Simulation summary

Crystal, Space group, System, Theory, Remark, Core-level As 3d binding-energy shift (relative to the perfect crystal) [eV]
zinc-blende GaAs, F-43m, "Te on As's site next to a vacancy of Ga, charge -2, atom: As with 3 Ga at 2.42 Å, 2.2 Å from the defect", PBEsol ΔSCF on r²SCAN geometries, such values missed their lab check; one k-point can split like atoms by about 0.3 eV, -1.03